Calculations on an O vacancy holding one H (charge -1; with two electrons trapped on metals) in a-GaZnO (Ga:Zn = 5:1) with r²SCAN (remark: not checked against measurements; a learned potential made the glass; with the core hole its sign may differ; some sites include a lasting rearrangement of the glass) yield a scatter (1σ) of the initial-state O 1s binding-energy shift among 27 sites, each averaged over the O within 4 Å of the defect, relative to the same atoms without it of 0.06 eV.